Simulation summary

HfO2 (C2/m), +1.6% biaxial strain in the (100) plane, other dimensions held
functional: r2SCAN
average nearest-neighbour interatomic distance: 2.004 Å
shortest O nearest-neighbour distance: 1.923 Å
maximum first-shell O–neighbour separation r_max: 2.257 Å

Cd4HgTe5 (I-4)
functional: PET-OMat-S (machine-learned potential)
Hill shear modulus: 12.71 GPa
Young's modulus E in the Hill approximation: 33.89 GPa
stiffness matrix element C11: 47.72 GPa
stiffness matrix element C12: 24.94 GPa
stiffness matrix element C13: 28.92 GPa
stiffness matrix element C33: 43.54 GPa

ZrSSe, two-dimensional crystal
functional: r2SCAN
electron affinity: 5.31 eV

SnSiC2 (R3m)
functional: optB88-vdW
remark: without LO-TO splitting
top zone-centre optical mode: 782 1/cm

TiRuBi2O6 (P4/mmm)
functional: r2SCAN
remark: doubtful: it includes the strain energy of another functional's geometry
enthalpy of formation: -1.55 eV atom⁻¹

Hf2N2O (P-1)
functional: PBEsol
cell volume per atom: 12.3 Å³/atom

In5P2AsSb2 (Cm)
functional: PBEsol
cell volume per atom: 29.4 Å³/atom

NiPdPtFe (Pmmm), -2% uniaxial strain along [001]
functional: PET-OMat-S (machine-learned potential)
total energy per atom referenced to zero strain: 2.563 meV per atom
uniaxial stress (tension positive): -2.969 GPa